Calculated properties

Within GGA-PBEsol, the (110) surface of L10 NiPt (P4/mmm) (d_slab = 9.5 Å) is found to have a magnetic moment per atom of 0.5 Bohr magnetons per atom.
A (10-10) film of Ta2C (about 8 Å thick, with V for the outermost Ta) was studied in r2SCAN meta-GGA, where its magnetic moment per atom equals 0.4 Bohr magnetons per atom.